Computed values

Cd2Cs2SSe2 (C2/m), under biaxial strain of +2% in the (100) plane, other dimensions fixed; RS-DDH; calculated min. direct gap 2.850 eV
thallium barium tin telluride Tl2BaSn2Te4 (C2/m), uniaxial ε_[010] = +3%, ε_⊥ = 0; DFT-PBEsol; calculated min. direct gap 0.763 eV
francium rubidium potassium hydride Fr2RbK3H6 (Cm); DFT-HSE06; calculated min. direct gap 3.305 eV
cesium yttrium selenide CsYSe2 (P-3m1); DFT-HSE06; calculated min. direct gap 2.990 eV
gallium aluminum antimonide Ga3AlSb4 (P-43m); DFT-PBEsol; calculated min. direct gap 0.277 eV
TeO3 (R-3c), +2.4% biaxial strain in the (0001) plane; MN12-SX; calculated min. direct gap 3.084 eV
β-BeO; DD-PBE0; calculated min. direct gap 10.70 eV [experiment: BeO (P63mc): band gap 10.6 eV]
AsNbO4 (Cmc21); EV93; calculated min. direct gap 2.505 eV
pyrochlore Ti2Lu2O7, -1% uniaxial strain parallel to [001]; mBEEF; calculated min. direct gap 3.112 eV
rubidium scandium chloride RbSc2Cl7 (Cmmm); GW (G0W0@HSE06); calculated min. direct gap 5.480 eV
gallium tantalum oxide GaTaO4 (F-43m); AM05; calculated min. direct gap 5.057 eV
lithium gold bromide Li2AuBr (Fm-3m); HSEsol; calculated min. direct gap 0.532 eV; hole effective mass (harmonic mean over directions) 0.131 m₀
magnesium aluminum selenide MgAl2Se4 (Cccm); TASK; calculated min. direct gap 3.726 eV
magnesium zinc sulfide Mg3ZnS4 (R-3m); DFT-HSE06; calculated min. direct gap 3.241 eV
Al7As2Sb5 (R3m); SCAN; calculated min. direct gap 0.689 eV
Cd3Te2Cl2 (I213); PBE0-1/3+SOC; calculated min. direct gap 3.514 eV; Hill shear modulus 7.27 GPa; Hill-averaged Young's modulus 19.09 GPa; single-crystal elastic constant C11 21.99 GPa; single-crystal elastic constant C12 14.55 GPa; single-crystal elastic constant C44 11.35 GPa